Calculated properties

At the a model fitted to full electron-phonon transport (PBEsol, on bands fitted to HSE06's, with spin-orbit coupling) level, tetragonal AgInTe4Zn2 in I-42m, no. 121 shows a peak power factor with electrons of 14 μW/(cm K²). According to a model fitted to full electron-phonon transport (PBEsol, on bands fitted to HSE06's), cubic ordered CdTe0.25Se0.75 in P-43m, no. 215 (carriers: electrons) has a peak power factor with electrons of 7.2 μW/(cm K²). At the a model fitted to full electron-phonon transport (PBEsol, on bands fitted to HSE06's) level, tetragonal CdMgS4Zn2 in I-42m, no. 121 shows a peak power factor with electrons of 3.7 μW/(cm K²).